| Formula | Space group | System | Theory | Remark | Hole effective mass (harmonic mean over directions) [mₑ] |
|---|---|---|---|---|---|
| AlNbO$_{4}$ | P$\bar{4}$m2 | at a pressure of 2 GPa | PBE | doubtful | 1.055 |